Calculated properties

Calculations on KNiRuF7 (space group Imma) with a study of an altermagnet's splitting in HSE06 (with r²SCAN's k-mesh correction) (remark: from a coarse k-mesh) yield a HSE06 mean altermagnetic band splitting of 0.031 eV.
With a test of r²SCAN's magnetic order (no splitting calculated), we obtain for KNiRuF6 (space group P1) a HSE06 mean altermagnetic band splitting of 0.000 eV.